Calculated properties

Compound	Symmetry	Functional	Remark	Total magnetic moment per atom [μ_B/atom]
thallium barium selenide Tl2BaSe2	P-3m1, #164	r2SCAN	-	0.00
bismuth rhodium selenide BiRhSe	P213, #198	r2SCAN	-	0.00
3C-germanium carbide	-	r2SCAN	-	0.00
Cu3PSeS3	P21, #4	r2SCAN+rVV10	-	0.00
LiCu2Si	Fm-3m	PBE	-	0.00
K3BP2	C2/c, #15	HSE06	-	0.00
zinc beryllium nitride ZnBe2N2	P-3m1, #164	PBEsol	-	0.00
NaYS2	R-3m	HSEsol	-	0.00
Co2Ge3Se8	I-4, #82	r2SCAN	-	0.00
strontium selenogallate	Cccm, #66	r2SCAN+rVV10	-	0.00
iron(III) niobate	P21212, #18	r2SCAN+rVV10	-	0.00
cesium metaphosphate	P21/c, #14	r2SCAN+rVV10	-	0.00
CrV2N3	R-3m	PBE	-	0.00
BaRuO2N	Cmcm, #63	r2SCAN+rVV10	-	0.05
cubic BaZrO3	Pm-3m	r2SCAN+rVV10	-	0.00
iron(II) perrhenate	R-3, #148	r2SCAN+U	the magnetic order is undecided	0.00
cesium lithium indium bromide Cs3Li2In3Br12	Pm, #6	r2SCAN	-	0.00
Ba-Pd-Pb compound BaPdPb	P63/mmc, #194	PBE	-	0.09
potassium lithium telluride K2Li4Te3	Pnma, #62	r2SCAN	-	0.00
Co-Au-Ga compound CoAu2Ga6	I4/mmm, #139	r2SCAN	-	0.00
lithium periodate	P21/c, #14	rev-vdW-DF2	-	0.00
thallium strontium bromide TlSrBr3	Pnma, #62	r2SCAN	-	0.00
AlSiTe3	P-31m, #162	HSEsol	-	0.00
cesium iodide	F-43m, #216	PBE	-	0.00
cesium scandium silver carbide Cs2ScAgC6	Amm2, #38	PBEsol	-	0.00
NiF2	R-3m	PBE	-	0.67
barium dysprosium nickel oxide BaDy2NiO5	Immm, #71	PBE	4f moments left out	0.00
nickel boride NiB2	Pmmn, #59	PBE	-	0.00
Ba3CdIn2O5S2	I-4m2	r2SCAN	-	0.00
potassium vanadium bromide KVBr3	P63/mmc, #194	r2SCAN+rVV10	-	0.00
beryllium thorium oxide BeThO3	R-3c, #167	r2SCAN	-	0.00
CdSiTe3	C2/m, #12	vdW-DF3-opt2	-	0.00